We ran r2SCAN on HSE06 geometries on B on Al's site next to Be on Al's site in wurtzite AlN (P63mc) (charge 0, spin 1/2, about C1 symmetry, nucleus: Al with 4 N at 1.88 to 1.93 Å, 4.3 Å from the atom with the most spin) (remark: the isotropic part lacks core polarization) and found that its ²⁷Al isotropic hyperfine coupling constant is 13.7 MHz and its b(²⁷Al) = (A$_∥$ − A$_{iso}$)/2 is 2.94 MHz.